With DFT-HSE06, we obtain for a nearest-neighbor O_N–Ti_Al pair in wurtzite AlN (charge 0, spin 1, about Cs symmetry, nucleus: Al with 3 N at 1.85 to 1.88 Å and 1 O at 1.86 Å, 3.18 Å from the atom with the most spin, mean of 2 alike) (remark: the isotropic part lacks core polarization) a principal ²⁷Al hyperfine coupling of smallest magnitude of 2.20 MHz, an intermediate-magnitude principal value of the ²⁷Al hyperfine tensor of 2.61 MHz and a largest-magnitude principal value of the ²⁷Al hyperfine tensor of 3.80 MHz.